Simulation summary

Ni-Cu-Al compound NiCuAl2 in P4/mmm, #123, -0.5% equibiaxial strain in (100) by PBEsol → length of lattice vector c 5.858 Å, ρ 5.991 g/cm^3, mean nearest-neighbor separation 2.494 Å, shortest bond length from Cu to its first coordination sphere 2.551 Å, longest Cu–neighbour distance in the first coordination sphere 2.929 Å, strain perpendicular to the (100) plane 0.697 %
AlInN2 in P3m1 by r²SCAN → computed minimum vertical band gap 1.371 eV; vs experiment: Al0.5In0.5N (alloy, wurtzite, P63mc): optical gap 2.56 eV (film, sputtered on sapphire, degenerate n-type 10^20-10^21 cm-3, Burstein-Moss shifted)